Computed values

## Al2BN3 in Cmc21, orthorhombic
r2SCAN meta-GGA results
heat of formation: -1.4 eV/atom

## Al2TaNbO8 in Immm
HSE06 hybrid DFT results
heat of formation: -2.9 eV/atom

## TaW2 in Cmmm, orthorhombic
r2SCAN meta-GGA results
heat of formation: -0.1 eV/atom

## LiPSr in P-6m2, hexagonal
RPA@r2SCAN results
heat of formation: -1.1 eV/atom